Calculations on HfV$_{2}$S$_{2}$Se$_{4}$ (P3m1) with r2SCAN+rVV10 (remark: without LO-TO splitting) yield a highest Γ-point phonon frequency of 343 cm⁻¹.

With PET-OMAD-S (machine-learned potential), we obtain for BaMgPd$_{2}$Ag$_{2}$ (P$\bar{3}$m1) (remark: without LO-TO splitting) a highest Γ-point phonon frequency of 205 cm⁻¹.